Calculated properties

- one additional F atom incorporated in an amorphous TiSi matrix, in one cell, at the highest saddle of the easiest endless path, with nearby atoms Ti 2.10, Ti 2.12, Ti 2.19, Si 2.28 Å away, without zero-point energy: r2SCAN meta-GGA (remark: not checked against measurements; for H in metallic glasses such barriers are mostly above the measured ones; a learned potential made the glass) permeability activation energy EΦ per atom referenced to F2(g) -1.21 eV
- gas-phase dissociation EtCpH⁺ → C7H9⁺ (SMILES C[CH]C1=CC=CC1) + H, parent molecule: 1-ethylcyclopentadiene: ωB97M-V//ωB97X-D3(BJ) (remark: not checked against measurements) dissociation energy at 0 K 2.09 eV
- amorphous Ga2O3, O atom (neighbours Ga at 1.84 Å (which has 4 O), Ga at 1.84 Å (4 O), Ga at 2.00 Å (5 O)), defect-free, quenched sample 4: LAK ΔSCF on r²SCAN geometries (remark: not checked against measurements; a learned potential made the glass) core-electron binding energy shift ΔCEBE of O 1s from the O mean in the defect-free film 0.13 eV
- amorphous-phase HfO2, θ(F) = 6.7 nm⁻², ligand transfer F* + NbCl5 → Cl* + NbFCl4, which hands Cl to a top Hf atom (originally bonded to 5 F and 1 O), 1.19 nm² cell: rev-vdW-DF2//r²SCAN+rVV10 (remark: not checked against measurements; one patch of a glass that a learned potential made; the surface is metastable, as it has a lower form) adsorption energy E_ads prior to reaction, with negative values for exothermic adsorption -1.11 eV, reaction energy from the separated reactants to the adsorbed products, before desorption -0.51 eV